non-crystalline 40.8Nb2O5–49.3SiO2–9.9TiO2 (mol%) was studied in r2SCAN+rVV10 (remark: a learned potential made the glass), where its harmonic specific heat at 500 K equals 0.669 J g⁻¹ K⁻¹ and its harmonic specific heat at 600 K equals 0.700 J g⁻¹ K⁻¹.
non-crystalline C80Si20 (ρ = 3.101 g/cm³) was studied in r2SCAN+rVV10 (remark: a learned potential made the glass; the glass is under strong stress), where its harmonic specific heat at 100 K equals 0.120 J g⁻¹ K⁻¹, its harmonic specific heat at 150 K equals 0.262 J g⁻¹ K⁻¹, its harmonic specific heat at 200 K equals 0.416 J g⁻¹ K⁻¹, its harmonic specific heat at 250 K equals 0.566 J g⁻¹ K⁻¹, its harmonic specific heat at 300 K equals 0.704 J g⁻¹ K⁻¹ and its harmonic specific heat at 400 K equals 0.934 J g⁻¹ K⁻¹.